Relaxed structures from a DFT study of Ni on Si's site at the Si core of the Frank partial of vacancy type in SiC (P63mc)

They can include metastable forms and reference structures, such as a clean host or a free molecule. Learned potentials proposed many of the starting structures, and made any amorphous part.

The defect in the dipole's cell (C360NiSi359, charge +2), relaxed in r2SCAN:
720
Lattice="15.9459 -19.0004 0.0069 16.0182 19.0004 0.1043 0 0 12.3107" pbc="T T T"
Si 21.261 -10.887 0.045
C 15.931 -9.075 0.032
Si 19.469 -8.438 0.048
C 14.193 -6.491 0.05
C 21.249 -8.996 0.052
Si 24.795 -8.045 0.066
C 19.478 -6.547 0.067
Si 15.978 -5.933 0.065
Si 21.231 -5.872 0.069
C 16.03 -4.06 0.097
C 21.248 -4.002 0.085
C 10.71 -3.708 0.065
Si 17.791 -3.442 0.098
Si 12.549 -3.337 0.098
C 17.875 -1.565 0.129
Si 16.131 -0.937 0.145
Si 21.342 -0.927 0.117
C 8.991 2.863 0.119
C 19.486 3.429 0.133
Si 21.233 4.012 0.109
Si 16.026 4.061 0.139
C 10.688 5.603 0.114
Si 7.115 5.744 0.067
C 16.008 5.933 0.116
C 21.27 5.861 0.098
Si 12.455 6.374 0.115
Si 17.763 6.58 0.106
C 7.124 7.653 0.066
C 12.466 8.253 0.096
C 17.766 8.469 0.089
Si 10.656 8.679 0.087
Si 15.987 9.083 0.089
C 10.659 10.564 0.069
C 12.696 -1.511 0.177
Si 10.983 -0.871 0.229
C 16.129 0.93 0.17
C 21.26 0.911 0.224
Si 14.389 1.551 0.194
Si 19.518 1.563 0.172
C 14.294 3.41 0.154
Si 10.734 3.744 0.151
C 11.05 0.917 0.287
Si 9.227 1.023 0.396
Si 6.356 0.233 1.225
C 7.998 -3.316 1.408
Si 4.456 -2.303 1.423
C 4.491 -0.355 1.351
Si 0.785 0.327 1.44
C 25.116 0.493 1.356
C 16.776 -16.752 1.48
C 18.613 -14.2 1.524
C 13.221 -14.044 1.51
Si 15.025 -13.489 1.52
Si 20.404 -13.519 1.55
C 15.034 -11.573 1.546
C 9.722 -11.11 1.523
Si 13.278 -10.828 1.541
C 7.941 -8.388 1.506
Si 11.51 -8.15 1.543
C 6.163 -5.672 1.48
Si 7.968 -5.221 1.465
C 2.625 -2.899 1.453
Si 24.173 -1.089 1.546
Si 27.121 0.575 1.538
C 6.348 2.286 1.481
Si 2.663 2.879 1.475
C 20.397 -11.588 1.575
Si 18.604 -10.998 1.563
C 18.595 -9.096 1.581
C 13.26 -8.936 1.558
C 23.921 -8.747 1.603
Si 16.826 -8.459 1.577
Si 22.115 -8.307 1.595
C 16.842 -6.569 1.601
C 22.117 -6.433 1.607
C 11.517 -6.268 1.558
Si 18.606 -5.941 1.609
Si 13.337 -5.834 1.591
Si 23.863 -5.71 1.6
C 18.646 -4.064 1.633
C 13.398 -3.984 1.633
C 23.845 -3.876 1.6
Si 15.181 -3.42 1.641
Si 20.393 -3.415 1.63
Si 9.817 -3.011 1.608
Si 25.496 -2.969 1.592
C 29.098 -2.926 1.585
C 30.873 -0.304 1.562
C 27.344 2.521 1.585
Si 29.178 3.027 1.591
Si 8.039 3.306 1.632
Si 23.881 3.754 1.592
C 8.027 5.217 1.618
C 23.926 5.617 1.605
C 18.638 5.939 1.648
Si 25.743 5.992 1.611
Si 9.775 6.095 1.645
Si 20.408 6.523 1.633
C 9.794 7.98 1.628
Si 7.978 8.371 1.606
C 15.121 8.425 1.632
C 20.415 8.397 1.621
Si 23.992 8.724 1.615
Si 13.325 8.941 1.631
Si 18.651 9.085 1.624
C 13.315 10.843 1.611
C 18.639 10.98 1.608
Si 11.507 11.296 1.606
Si 22.2 11.42 1.605
Si 16.855 11.637 1.607
C 11.49 13.218 1.598
C 16.838 13.559 1.591
Si 13.214 14.089 1.592
Si 18.637 14.177 1.582
Si 14.965 16.756 1.57
C 15.282 -1.554 1.684
C 20.491 -1.547 1.659
Si 13.551 -0.917 1.714
Si 18.726 -0.945 1.67
C 13.576 0.926 1.746
C 18.694 0.926 1.705
Si 16.948 1.566 1.707
Si 22.099 1.558 1.736
C 11.681 3.32 1.702
C 16.894 3.441 1.681
C 22.076 3.372 1.65
Si 13.409 3.991 1.69
Si 18.629 4.071 1.664
C 13.371 5.842 1.659
Si 15.121 6.54 1.652
C 9.953 -1.18 1.798
Si 11.832 1.506 1.802
C 8.768 -0.069 2.044
C 7.284 -0.558 2.61
Si 7.18 -2.508 2.902
Si 3.565 0.307 2.924
C 14.028 -16.69 3.021
Si 15.872 -16.096 3.024
Si 8.843 -7.848 3.044
C 8.83 -5.95 3.022
Si 5.311 -4.944 3.011
C 5.344 -3.001 2.972
C 1.712 -0.323 2.965
Ni 24.301 1.134 2.998
C 3.583 2.238 3.005
Si 5.404 2.908 3.029
C 15.905 -14.174 3.054
Si 17.71 -13.556 3.066
Si 12.364 -13.315 3.052
C 17.711 -11.637 3.095
C 12.368 -11.4 3.074
Si 15.937 -10.971 3.09
Si 21.261 -10.886 3.122
Si 10.628 -10.576 3.065
C 15.932 -9.076 3.109
C 21.25 -8.994 3.129
C 10.594 -8.685 3.075
Si 14.174 -8.37 3.102
Si 19.47 -8.437 3.125
Si 24.793 -8.044 3.143
C 14.194 -6.491 3.127
C 19.48 -6.545 3.145
C 24.793 -6.165 3.141
Si 15.979 -5.933 3.142
Si 21.234 -5.87 3.148
Si 10.659 -5.572 3.096
Si 26.512 -5.273 3.139
C 10.709 -3.709 3.143
Si 22.996 -3.328 3.143
C 26.476 -3.319 3.133
Si 28.146 -2.331 3.118
C 23.164 -1.417 3.137
C 27.997 -0.259 3.08
Si 29.952 0.366 3.098
C 24.663 3.021 3.131
Si 26.507 3.278 3.131
C 5.38 4.871 3.081
C 26.572 5.213 3.149
Si 7.115 5.744 3.144
Si 23.078 6.321 3.148
C 7.124 7.654 3.143
C 10.658 10.565 3.146
C 21.302 10.848 3.146
C 15.971 10.985 3.149
Si 14.171 11.553 3.146
Si 19.536 11.591 3.144
C 14.143 13.497 3.131
C 19.526 13.51 3.125
Si 15.927 14.19 3.126
C 15.897 16.12 3.108
Si 17.725 16.752 3.093
C 16.032 -4.06 3.175
C 21.256 -3.996 3.165
Si 17.793 -3.442 3.177
Si 12.548 -3.338 3.176
C 17.88 -1.563 3.211
Si 16.133 -0.938 3.225
Si 21.361 -0.946 3.193
Si 19.507 1.574 3.23
C 8.99 2.863 3.197
C 14.297 3.41 3.233
C 19.491 3.43 3.208
Si 10.734 3.744 3.229
Si 21.235 4.021 3.184
Si 16.029 4.061 3.219
C 10.688 5.604 3.192
C 16.01 5.932 3.194
C 21.273 5.861 3.175
Si 12.454 6.375 3.193
Si 17.765 6.58 3.185
C 23.076 8.195 3.154
C 12.465 8.254 3.173
C 17.766 8.468 3.167
Si 10.655 8.679 3.165
Si 21.32 8.961 3.157
Si 15.987 9.082 3.167
C 12.695 -1.512 3.255
Si 10.982 -0.871 3.307
C 16.138 0.93 3.254
C 21.299 0.906 3.253
Si 14.393 1.551 3.275
C 11.048 0.917 3.366
Si 9.226 1.023 3.474
Si 6.355 0.233 4.302
C 4.49 -0.355 4.428
Si 7.968 -5.222 4.542
C 7.998 -3.317 4.485
C 2.624 -2.899 4.529
Si 4.456 -2.303 4.5
Si 0.789 0.327 4.513
C 16.778 -16.752 4.556
C 18.613 -14.2 4.601
C 13.222 -14.044 4.589
Si 15.027 -13.488 4.597
Si 20.404 -13.518 4.627
C 15.033 -11.573 4.623
C 9.72 -11.114 4.602
Si 18.604 -10.997 4.64
Si 13.277 -10.83 4.616
C 13.26 -8.938 4.634
C 7.941 -8.389 4.582
Si 11.51 -8.15 4.618
C 11.517 -6.269 4.635
C 6.163 -5.672 4.558
C 30.881 -0.304 4.632
C 25.206 0.474 4.63
Si 27.196 0.553 4.617
C 6.348 2.286 4.558
Si 2.664 2.879 4.552
Si 14.969 16.755 4.644
C 20.398 -11.588 4.652
C 18.595 -9.096 4.658
C 23.922 -8.746 4.68
Si 16.827 -8.459 4.654
Si 22.116 -8.308 4.674
C 16.844 -6.567 4.678
C 22.117 -6.433 4.686
Si 18.608 -5.94 4.687
Si 13.337 -5.834 4.667
Si 23.865 -5.714 4.683
C 18.65 -4.061 4.71
C 13.398 -3.985 4.71
C 23.85 -3.881 4.683
Si 15.181 -3.42 4.719
Si 20.399 -3.41 4.71
Si 9.816 -3.011 4.685
Si 25.505 -2.983 4.684
C 29.102 -2.928 4.657
C 20.507 -1.538 4.739
Si 24.214 -1.104 4.677
Si 18.739 -0.944 4.749
C 27.358 2.517 4.67
Si 29.192 3.029 4.671
Si 8.038 3.306 4.71
C 22.069 3.376 4.741
Si 23.874 3.756 4.667
C 8.027 5.217 4.696
C 23.923 5.612 4.688
C 13.371 5.842 4.736
C 18.642 5.936 4.727
Si 25.74 5.99 4.685
Si 9.774 6.095 4.723
Si 15.121 6.54 4.73
Si 20.411 6.519 4.717
C 9.794 7.981 4.706
Si 7.979 8.371 4.684
C 15.121 8.425 4.71
C 20.416 8.394 4.699
Si 23.991 8.725 4.692
Si 13.325 8.942 4.708
Si 18.651 9.084 4.702
C 13.315 10.844 4.688
C 18.639 10.98 4.686
Si 11.507 11.296 4.682
Si 22.199 11.42 4.682
Si 16.855 11.637 4.685
C 11.49 13.219 4.67
C 16.838 13.559 4.667
Si 13.215 14.087 4.666
Si 18.637 14.177 4.659
C 15.282 -1.554 4.762
Si 13.551 -0.917 4.792
C 13.576 0.925 4.824
C 18.737 0.93 4.788
Si 16.969 1.566 4.787
Si 21.995 1.589 4.775
C 11.682 3.32 4.779
C 16.903 3.44 4.759
Si 13.41 3.991 4.767
Si 18.638 4.069 4.752
C 9.952 -1.18 4.875
Si 11.832 1.506 4.879
C 8.766 -0.069 5.122
C 7.283 -0.558 5.688
C 5.344 -3 6.05
Si 7.18 -2.508 5.979
C 1.714 -0.322 6.042
Si 3.566 0.307 6.001
C 14.04 -16.69 6.099
Si 15.878 -16.095 6.102
C 15.909 -14.172 6.131
Si 17.712 -13.555 6.143
Si 12.379 -13.304 6.133
Si 10.63 -10.571 6.142
Si 8.843 -7.847 6.121
C 8.83 -5.95 6.099
Si 5.311 -4.943 6.089
C 3.584 2.239 6.082
Si 5.404 2.908 6.106
C 17.712 -11.636 6.172
C 12.371 -11.394 6.153
Si 15.939 -10.97 6.166
Si 21.261 -10.887 6.2
C 15.932 -9.075 6.186
C 21.25 -8.996 6.207
C 10.595 -8.682 6.15
Si 14.175 -8.369 6.178
Si 19.47 -8.437 6.203
Si 24.795 -8.046 6.221
C 14.194 -6.491 6.203
C 19.48 -6.545 6.223
C 24.797 -6.169 6.22
Si 15.98 -5.932 6.219
Si 21.233 -5.87 6.228
Si 10.659 -5.572 6.173
Si 26.52 -5.277 6.219
C 21.257 -3.996 6.243
C 10.709 -3.709 6.22
Si 22.996 -3.328 6.227
C 26.494 -3.338 6.216
Si 28.163 -2.34 6.198
C 23.168 -1.423 6.222
C 28.062 -0.269 6.162
Si 29.975 0.36 6.175
Si 24.814 1.268 6.183
C 24.651 3.054 6.235
Si 26.576 3.329 6.221
C 5.38 4.872 6.159
C 26.581 5.232 6.23
Si 7.115 5.744 6.222
Si 23.073 6.332 6.23
C 7.124 7.654 6.22
C 23.075 8.202 6.229
C 17.766 8.467 6.244
Si 10.657 8.679 6.242
Si 21.319 8.964 6.235
Si 15.987 9.082 6.245
C 10.66 10.564 6.223
C 21.302 10.85 6.223
C 15.971 10.984 6.227
Si 14.171 11.553 6.224
Si 19.535 11.592 6.221
C 14.143 13.496 6.208
C 19.525 13.51 6.202
Si 15.926 14.19 6.203
C 15.898 16.12 6.185
Si 17.726 16.753 6.171
C 16.033 -4.059 6.251
Si 17.794 -3.44 6.254
Si 12.548 -3.338 6.253
C 17.883 -1.562 6.283
C 12.694 -1.512 6.332
Si 16.136 -0.938 6.299
Si 21.384 -0.933 6.282
C 16.144 0.929 6.325
Si 14.397 1.551 6.349
Si 19.57 1.572 6.332
C 8.99 2.863 6.274
C 14.299 3.41 6.309
C 19.499 3.428 6.294
Si 10.734 3.744 6.306
Si 21.243 4.011 6.308
Si 16.031 4.061 6.296
C 10.688 5.603 6.269
C 16.011 5.932 6.271
C 21.276 5.856 6.258
Si 12.455 6.374 6.27
Si 17.766 6.579 6.264
C 12.466 8.254 6.251
Si 10.982 -0.871 6.385
C 11.048 0.917 6.443
C 21.411 0.92 6.367
Si 9.226 1.023 6.552
Si 6.355 0.233 7.38
C 4.489 -0.355 7.506
C 16.781 -16.751 7.635
C 6.162 -5.671 7.635
Si 7.968 -5.221 7.62
C 7.998 -3.316 7.563
C 2.624 -2.898 7.608
Si 4.455 -2.303 7.578
Si 0.793 0.327 7.593
C 6.348 2.286 7.636
Si 2.666 2.88 7.63
C 18.614 -14.199 7.679
C 13.23 -14.038 7.667
Si 15.033 -13.485 7.675
Si 20.405 -13.518 7.705
C 15.037 -11.57 7.7
C 20.398 -11.588 7.73
C 9.726 -11.1 7.68
Si 18.605 -10.997 7.718
Si 13.281 -10.824 7.696
C 18.595 -9.096 7.735
C 13.261 -8.934 7.71
Si 16.827 -8.458 7.732
C 7.941 -8.385 7.66
Si 11.51 -8.148 7.695
C 11.517 -6.267 7.712
Si 13.337 -5.834 7.744
C 29.11 -2.933 7.739
Si 24.243 -1.129 7.742
C 30.894 -0.304 7.715
C 25.354 0.414 7.68
Si 27.266 0.514 7.719
C 27.376 2.518 7.749
C 16.837 13.559 7.745
Si 13.217 14.085 7.746
Si 18.636 14.178 7.737
Si 14.974 16.755 7.725
C 23.922 -8.748 7.758
Si 22.115 -8.31 7.751
C 16.843 -6.567 7.755
C 22.116 -6.438 7.763
Si 18.608 -5.939 7.764
Si 23.864 -5.721 7.761
C 18.649 -4.061 7.787
C 13.399 -3.984 7.787
C 23.847 -3.896 7.762
Si 15.181 -3.42 7.795
Si 20.397 -3.405 7.786
Si 9.817 -3.011 7.763
Si 25.506 -2.996 7.76
C 15.282 -1.554 7.836
C 20.503 -1.534 7.811
Si 18.739 -0.942 7.824
Si 29.203 3.032 7.752
Si 8.038 3.306 7.787
C 16.9 3.44 7.836
C 22.09 3.364 7.839
Si 23.868 3.817 7.788
Si 13.41 3.99 7.843
Si 18.636 4.065 7.834
C 8.027 5.217 7.773
C 23.929 5.65 7.763
C 13.371 5.841 7.813
C 18.64 5.936 7.804
Si 25.749 6.01 7.778
Si 9.775 6.095 7.8
Si 15.122 6.539 7.807
Si 20.409 6.521 7.797
C 9.795 7.98 7.783
Si 7.979 8.371 7.762
C 15.121 8.424 7.787
C 20.415 8.397 7.776
Si 23.991 8.73 7.77
Si 13.326 8.941 7.786
Si 18.651 9.085 7.779
C 13.317 10.842 7.766
C 18.638 10.981 7.763
Si 11.508 11.294 7.761
Si 22.199 11.422 7.76
Si 16.854 11.637 7.762
C 11.494 13.214 7.751
Si 13.552 -0.917 7.867
C 13.578 0.925 7.897
C 18.738 0.928 7.857
Si 16.975 1.567 7.856
C 11.682 3.32 7.856
C 9.952 -1.18 7.953
Si 11.833 1.506 7.955
Si 22.211 1.527 8.013
C 8.767 -0.069 8.199
C 7.283 -0.558 8.766
C 5.344 -3 9.127
Si 7.18 -2.508 9.057
C 1.713 -0.322 9.123
Si 3.565 0.308 9.081
Si 24.493 1.278 9.085
C 14.043 -16.691 9.18
Si 15.878 -16.094 9.181
C 15.91 -14.171 9.209
Si 17.712 -13.554 9.222
Si 12.383 -13.293 9.211
C 12.379 -11.384 9.231
Si 15.94 -10.969 9.245
Si 10.635 -10.565 9.222
C 10.596 -8.678 9.229
Si 8.844 -7.846 9.2
C 8.83 -5.949 9.177
Si 5.311 -4.943 9.167
C 3.584 2.239 9.161
Si 5.404 2.909 9.185
C 5.38 4.872 9.237
C 17.713 -11.636 9.25
Si 21.261 -10.887 9.278
C 15.932 -9.074 9.264
C 21.249 -8.997 9.285
Si 14.175 -8.368 9.257
Si 19.47 -8.437 9.281
Si 24.796 -8.047 9.299
C 14.194 -6.49 9.281
C 19.478 -6.546 9.3
C 24.799 -6.172 9.298
Si 15.979 -5.932 9.297
Si 21.232 -5.87 9.304
Si 10.659 -5.572 9.251
Si 26.521 -5.277 9.299
C 16.031 -4.059 9.328
C 21.252 -3.997 9.319
C 10.71 -3.708 9.298
Si 17.792 -3.44 9.33
Si 12.549 -3.337 9.331
Si 22.99 -3.325 9.298
C 26.496 -3.339 9.297
Si 28.168 -2.342 9.279
C 23.159 -1.419 9.282
C 28.095 -0.274 9.254
Si 29.98 0.358 9.262
C 24.702 3.098 9.285
Si 26.552 3.333 9.297
C 26.6 5.249 9.305
C 10.688 5.603 9.347
Si 7.115 5.744 9.3
C 16.009 5.932 9.348
C 21.271 5.859 9.335
Si 23.068 6.344 9.309
Si 12.455 6.374 9.348
Si 17.764 6.579 9.341
C 7.124 7.653 9.298
C 23.073 8.21 9.308
C 12.466 8.253 9.328
C 17.766 8.468 9.321
Si 10.657 8.678 9.32
Si 21.318 8.967 9.313
Si 15.987 9.082 9.322
C 10.661 10.562 9.302
C 21.301 10.852 9.301
C 15.971 10.985 9.305
Si 14.172 11.552 9.303
Si 19.535 11.593 9.299
C 14.143 13.496 9.289
C 19.525 13.511 9.28
Si 15.926 14.19 9.283
C 15.899 16.121 9.266
Si 17.726 16.753 9.251
C 17.878 -1.562 9.358
C 12.696 -1.512 9.409
Si 16.134 -0.937 9.374
Si 21.36 -0.917 9.363
C 16.143 0.93 9.397
Si 14.396 1.551 9.423
Si 19.545 1.559 9.42
C 8.99 2.863 9.352
C 14.296 3.41 9.386
C 19.49 3.426 9.372
Si 10.734 3.744 9.383
Si 21.238 4.006 9.37
Si 16.028 4.06 9.373
Si 10.983 -0.871 9.462
C 11.049 0.917 9.519
C 21.278 0.916 9.478
Si 9.226 1.023 9.629
Si 6.355 0.233 10.458
C 7.998 -3.316 10.641
C 4.49 -0.355 10.585
C 25.267 0.446 10.625
C 16.779 -16.751 10.715
C 13.229 -14.038 10.743
C 7.941 -8.385 10.739
C 6.163 -5.671 10.713
Si 7.968 -5.221 10.698
C 2.624 -2.898 10.686
Si 4.456 -2.303 10.657
Si 0.789 0.327 10.677
C 6.348 2.286 10.714
Si 2.664 2.879 10.709
C 18.614 -14.2 10.757
Si 15.03 -13.486 10.753
Si 20.404 -13.519 10.783
C 15.037 -11.57 10.779
C 20.397 -11.588 10.808
C 9.727 -11.097 10.756
Si 18.604 -10.997 10.796
Si 13.283 -10.822 10.774
C 18.595 -9.096 10.813
C 13.262 -8.932 10.79
C 23.922 -8.748 10.836
Si 16.826 -8.459 10.81
Si 22.115 -8.31 10.828
Si 11.51 -8.147 10.775
C 16.841 -6.568 10.833
C 22.115 -6.438 10.84
C 11.517 -6.266 10.791
Si 18.605 -5.941 10.841
Si 13.337 -5.834 10.823
Si 23.862 -5.718 10.835
C 23.842 -3.893 10.835
Si 9.817 -3.011 10.84
Si 25.496 -2.984 10.833
C 29.106 -2.931 10.823
Si 24.227 -1.113 10.795
C 30.886 -0.304 10.802
Si 27.19 0.531 10.755
C 27.364 2.519 10.819
Si 29.189 3.029 10.825
Si 23.872 3.816 10.829
C 23.929 5.653 10.834
Si 25.752 6.01 10.847
Si 7.979 8.371 10.84
Si 23.992 8.729 10.849
C 13.317 10.842 10.845
C 18.638 10.981 10.841
Si 11.508 11.294 10.84
Si 22.199 11.422 10.838
Si 16.854 11.638 10.84
C 11.493 13.214 10.832
C 16.837 13.559 10.824
Si 13.216 14.086 10.827
Si 18.636 14.178 10.816
Si 14.971 16.756 10.806
C 18.644 -4.064 10.865
C 13.399 -3.984 10.865
Si 15.181 -3.42 10.873
Si 20.39 -3.41 10.863
C 15.283 -1.553 10.914
C 20.484 -1.545 10.889
Si 13.552 -0.917 10.945
Si 18.725 -0.94 10.901
C 18.696 0.927 10.943
Si 16.955 1.566 10.94
Si 8.039 3.306 10.865
C 11.681 3.32 10.934
C 16.893 3.441 10.914
C 22.086 3.369 10.902
Si 13.409 3.99 10.921
Si 18.63 4.066 10.904
C 8.027 5.217 10.851
C 13.371 5.841 10.891
C 18.637 5.938 10.882
Si 9.775 6.095 10.878
Si 15.121 6.539 10.884
Si 20.407 6.523 10.869
C 9.794 7.98 10.861
C 15.121 8.425 10.865
C 20.414 8.399 10.854
Si 13.326 8.941 10.863
Si 18.651 9.086 10.857
C 9.953 -1.18 11.031
C 13.577 0.926 10.974
Si 11.833 1.506 11.032
Si 22.167 1.524 11.045
C 8.768 -0.069 11.277
C 7.284 -0.558 11.844
Si 7.181 -2.508 12.135
Si 24.46 1.278 12.061
Si 5.311 -4.943 12.245
C 5.344 -3 12.205
C 1.713 -0.323 12.202
Si 3.565 0.307 12.159
C 3.583 2.238 12.239
C 14.03 -16.691 12.257
Si 15.871 -16.096 12.258
C 15.906 -14.173 12.288
Si 17.71 -13.556 12.3
Si 12.377 -13.298 12.285
C 17.712 -11.637 12.329
C 12.377 -11.388 12.307
Si 15.938 -10.971 12.323
Si 10.633 -10.57 12.3
C 10.596 -8.681 12.308
Si 14.174 -8.369 12.336
Si 8.844 -7.847 12.278
C 8.831 -5.949 12.255
Si 10.659 -5.572 12.329
C 23.13 -1.426 12.345
C 28.008 -0.265 12.326
Si 29.948 0.363 12.339
Si 5.404 2.908 12.262
C 24.689 3.087 12.335
C 5.38 4.871 12.315
C 15.897 16.12 12.345
Si 17.726 16.752 12.329
C 24.796 -6.168 12.375
Si 26.517 -5.275 12.375
Si 22.981 -3.323 12.367
C 26.485 -3.336 12.371
Si 28.147 -2.332 12.355
Si 26.536 3.328 12.359
C 26.594 5.243 12.379
Si 23.072 6.33 12.384
C 23.075 8.202 12.387
Si 21.319 8.964 12.39
C 21.302 10.851 12.379
C 15.971 10.985 12.383
Si 14.171 11.553 12.381
Si 19.535 11.592 12.377
C 14.143 13.497 12.367
C 19.526 13.51 12.358
Si 15.926 14.19 12.361
